Simulation summary

We ran PBE on MgAgAs-type GePtTi and found that its computed largest E$_g$ near the Fermi energy is 0.866 eV and its computed E$_{LUMO}$ − E$_{HOMO}$ is 0.866 eV.
When the yttrium scandium nitride Y$_2$Sc$_3$N$_5$ in C2/m is calculated with PBEsol, the length of lattice vector a is 10.33 Å, the lattice constant b is 4.655 Å, the c lattice constant is 7.316 Å and the conventional unit cell angle β is 134.8 deg.
When the beryllium lanthanum arsenide Be$_3$La$_2$As$_4$ in P$\bar{6}$m2 is calculated with PBEsol, the C$_{33}$ is 102.4 GPa and the C$_{44}$ is 24.91 GPa.
When a (010) slab of zirconium tungsten ruthenium silicide Zr$_3$WRu$_2$Si$_3$ in Amm2 (17.8-Å-thick slab) is calculated with PET-OMAD-S (machine-learned potential), the surface energy γ is 2.53 J/m2.
We ran rigid-ion Morse (force field) on the barium strontium zirconium oxide BaSrZr$_2$O$_6$ in Pmn2$_1$ and found that its largest normal-mode wavenumber at the simulation cell's Brillouin-zone center is 942.8 1/cm and its excess enthalpy over a mechanical mixture of Pnma SrZrO$_3$ and Pnma BaZrO$_3$ is 11.00 meV/atom.
When MgCdCu4Si2Se8 in Pm is calculated with PBEsol, the harmonic mean of the directional hole effective masses is 0.281 m_0 and the excess enthalpy over a mechanical mixture of Pmn21 MgCu$_2$SiSe$_4$ and Pmn21 CdCu$_2$SiSe$_4$ is 0.135 meV/atom.
When a Fe$_\text{Ru}$ center in MgRuSn$_4$ intermetallic in I4/mcm (1-in-4 replacement) is calculated with PBEsol, the length of lattice vector a is 6.712 Å, the c lattice constant is 11.25 Å, the mean distance between the dopant and its 10 nearest neighbours is 2.795 Å and the lattice volume change on a per-atom basis is -0.618 %.
We ran PBE+D3(BJ) on a Bi$_\text{Se}$ center in Ga$_3$InS$_3$Se in P3m1 (1-in-4 replacement) and found that its length of lattice vector a is 3.700 Å, its c lattice constant is 16.18 Å, its mean distance between the dopant and its 3 nearest neighbours is 2.750 Å and its lattice volume change on a per-atom basis is 2.037 %.
We ran PBE on a (001) slab of iron nitride Fe$_2$N in Pbcn (7.1-Å-thick slab) and found that its electronic density of states near the Fermi level (within about 0.2 eV) is 1.025 states/eV per atom, its spin polarisation of the electronic states near the Fermi level is -34.43 % and its largest on-site spin moment is 2.307 μB.
When the potassium cadmium arsenide K$_4$CdAs$_2$ in R$\bar{3}$m is calculated with r²SCAN, the C$_{44}$ is 4.78 GPa, the Poisson's ratio (Voigt–Reuss–Hill average) is 0.290, the longitudinal sound speed in the polycrystalline material is 3.209 km/s, the transverse elastic wave velocity in the polycrystal is 1.744 km/s and the Θ$_D$ (elastic) is 171.6 K.
We ran PBEsol on AlCInTe(11$\bar{2}$0) surface in R3m (7.1-Å-thick slab) and found that its valence band maximum below the vacuum level is 4.65 eV.
When a Va$_\text{Cd}$ (q = 0) center in ordered Cd$_{0.5}$Zn$_{0.5}$Te in R3m (28-atom cell, chemical potentials of the pure elements) is calculated with SevenNet-l3i5 (machine-learned potential), the E$_{form}$ is 1.42 eV.